First-principles data

## amorphous 1:2:1 indium-gallium-zinc oxide, Zn atom (bonded to 5 O at 2.01 to 2.10 Å), no defects, quench #3
r2SCAN with semicore states results
remark: such values missed their lab check; a learned potential made the glass
zinc-67 quadrupolar coupling C_Q: 17.8 MHz

## amorphous phase of InGaZnO4 (270 K/ps quench), Zn atom (bonded to 4 O at 1.94 to 2.08 Å), no defects, quench #3
HSE06 on r2SCAN geometries results
remark: such values missed their lab check; a learned potential made the glass
zinc-67 quadrupolar coupling C_Q: 16.3 MHz

## amorphous 1:3:2 indium-gallium-zinc oxide, Zn atom (bonded to 4 O; 3.17 Å from the defect) at an O vacancy holding one H (charge -1; as H on metal; the missing O was bonded to 2 In, 1 Ga and 1 Zn; nearest metals In at 2.0 Å, In at 2.2 Å, Ga at 2.2 Å, Zn at 2.3 Å and Ga at 3.5 Å)
LAK on r2SCAN geometries results
remark: such values missed their lab check; a learned potential made the glass; metals trap two of the electrons, and in HSE06 such forms are almost never as stable as charge +1
zinc-67 quadrupolar coupling C_Q: 24.0 MHz

## amorphous indium-zinc oxide (1:3 In:Zn), Zn atom (bonded to 4 O; 2.54 Å from the defect) at interstitial H (charge +1; as a hydroxyl; nearest metals Zn at 2.4 Å, Zn at 2.4 Å, Zn at 2.5 Å, Zn at 2.9 Å and Zn at 2.9 Å)
r²SCAN results
remark: such values missed their lab check; a learned potential made the glass
zinc-67 quadrupolar coupling C_Q: 29.3 MHz
EFG asymmetry parameter η: 0.77

## amorphous 5:1:6 indium-gallium-zinc oxide, Zn atom (bonded to 4 O; 2.42 Å from the defect) at an O vacancy holding two H (charge 0; as two H on metals; the missing O was bonded to 3 In; nearest metals In at 2.0 Å, In at 2.4 Å, In at 2.5 Å, In at 2.6 Å and In at 3.1 Å)
LAK on r2SCAN geometries results
remark: such values missed their lab check; a learned potential made the glass; includes a lasting rearrangement of the glass
zinc-67 quadrupolar coupling C_Q: 24.1 MHz

## amorphous 2:2:1 indium-gallium-zinc oxide, Zn atom (bonded to 4 O at 1.91 to 2.03 Å), no defects, quench #4
LAK on r2SCAN geometries results
remark: such values missed their lab check; a learned potential made the glass
zinc-67 quadrupolar coupling C_Q: -20.7 MHz

## amorphous 2:1:1 indium-gallium-zinc oxide, Zn atom (with a share of the trapped electrons; neighbours O at 2.00, 2.00 and 2.02 Å; nearest metal In at 2.85 Å; 1.43 Å from the defect) at an O vacancy (charge 0; the missing O was bonded to 2 In, 1 Ga and 1 Zn; nearest metals Zn at 1.4 Å, In at 2.3 Å, In at 2.4 Å, Ga at 2.4 Å and Zn at 3.5 Å)
LAK on r2SCAN geometries results
remark: such values missed their lab check; a learned potential made the glass; it may ionize in a larger cell; the sign means little, as η is near 1
zinc-67 quadrupolar coupling C_Q: -15.9 MHz
EFG asymmetry parameter η: 0.93

## amorphous Ga-Zn oxide (Ga:Zn = 1:2), Zn atom (bonded to 4 O; 3.02 Å from the defect) at an O vacancy holding two H (charge 0; as two H on metals; the missing O was bonded to 1 Ga and 3 Zn; nearest metals Zn at 1.6 Å, Ga at 1.9 Å, Zn at 1.9 Å, Zn at 3.0 Å and Zn at 3.2 Å)
r²SCAN results
remark: such values missed their lab check; a learned potential made the glass
zinc-67 quadrupolar coupling C_Q: -26.6 MHz
EFG asymmetry parameter η: 0.57

## amorphous 1:4:1 indium-gallium-zinc oxide, Zn atom (bonded to 4 O and 1 H; to 4 O without the defect; 1.77 Å from the defect) at an O vacancy holding two H (charge 0; as two H on metals; the missing O was bonded to 3 Ga; nearest metals Ga at 1.8 Å, Ga at 2.0 Å, Ga at 2.4 Å, Ga at 2.8 Å and Zn at 3.2 Å)
HSE06 on r2SCAN geometries results
remark: such values missed their lab check; a learned potential made the glass
zinc-67 quadrupolar coupling C_Q: 15.4 MHz

## amorphous gallium-zinc oxide (1:5 Ga:Zn), Zn atom (bonded to 5 O at 1.95 to 2.28 Å), no defects, quench #1
r²SCAN results
remark: such values missed their lab check; a learned potential made the glass
zinc-67 quadrupolar coupling C_Q: -26.1 MHz
EFG asymmetry parameter η: 0.75

## amorphous 5:1:3 indium-gallium-zinc oxide, Zn atom (bonded to 4 O; 3.27 Å from the defect) at interstitial H (charge +1; as a hydroxyl; nearest metals Zn at 2.6 Å, In at 2.8 Å, Zn at 2.8 Å, In at 2.9 Å and Ga at 3.0 Å)
LAK on r2SCAN geometries results
remark: such values missed their lab check; a learned potential made the glass; includes a lasting rearrangement of the glass
zinc-67 quadrupolar coupling C_Q: 29.1 MHz

## amorphous Ga-Zn oxide (Ga:Zn = 1:1), Zn atom (bonded to 4 O; 3.86 Å from the defect) at an O vacancy (charge +2; the missing O was bonded to 1 Ga and 2 Zn; nearest metals Ga at 1.8 Å, Zn at 2.1 Å, Zn at 2.2 Å, Ga at 3.2 Å and Zn at 3.5 Å)
r²SCAN results
remark: such values missed their lab check; a learned potential made the glass
zinc-67 quadrupolar coupling C_Q: 28.1 MHz
EFG asymmetry parameter η: 0.30

## amorphous In-Ga-Zn oxide (In:Ga:Zn = 3:1:2), Zn atom (bonded to 4 O; 3.44 Å from the defect) at an O vacancy (charge +2; the missing O was bonded to 2 In and 1 Ga; nearest metals In at 2.3 Å, In at 2.4 Å, Ga at 2.6 Å, Zn at 3.4 Å and Ga at 3.5 Å)
HSE06 on r2SCAN geometries results
remark: such values missed their lab check; a learned potential made the glass
zinc-67 quadrupolar coupling C_Q: 24.1 MHz

## amorphous 1:1:2 indium-gallium-zinc oxide, Zn atom (bonded to 4 O; 3.64 Å from the defect) at interstitial H (charge +1; as a hydroxyl; nearest metals Zn at 2.3 Å, In at 2.6 Å, In at 2.8 Å, Ga at 2.8 Å and Zn at 3.3 Å)
LAK on r2SCAN geometries results
remark: such values missed their lab check; a learned potential made the glass; the sign means little, as η is near 1
zinc-67 quadrupolar coupling C_Q: -22.9 MHz

## amorphous 2:3:1 indium-gallium-zinc oxide, Zn atom (bonded to 3 O and 1 H; to 4 O without the defect; 1.70 Å from the defect) at an O vacancy holding two H (charge 0; as two H on metals; the missing O was bonded to 1 In and 2 Ga; nearest metals Ga at 1.8 Å, In at 2.1 Å, Ga at 2.5 Å, Zn at 3.3 Å and Ga at 3.4 Å)
r²SCAN results
remark: such values missed their lab check; a learned potential made the glass
zinc-67 quadrupolar coupling C_Q: 19.4 MHz
EFG asymmetry parameter η: 0.65

## amorphous 4:2:3 indium-gallium-zinc oxide, Zn atom (bonded to 4 O; 2.61 Å from the defect) at an O vacancy holding two H (charge 0; as two H on metals; the missing O was bonded to 2 In and 2 Ga; nearest metals Ga at 1.7 Å, Ga at 2.2 Å, In at 2.4 Å, In at 2.4 Å and Zn at 3.6 Å)
LAK on r2SCAN geometries results
remark: such values missed their lab check; a learned potential made the glass
zinc-67 quadrupolar coupling C_Q: -21.8 MHz